[HISS] RbLiTeF₆ (space group P312, no. 149): calculated smallest direct gap = 5.857 eV
[HSE06 hybrid DFT] Al₄AsSb₃ (space group P4̄m2, no. 115), +1% uniaxial strain along [100]: calculated smallest direct gap = 1.515 eV
[HSE06 hybrid DFT] LiIO₃ (space group P6₃, no. 173): calculated smallest direct gap = 5.178 eV
[mBJ] GaAl2BN4 (space group I-42m): calculated smallest direct gap = 4.548 eV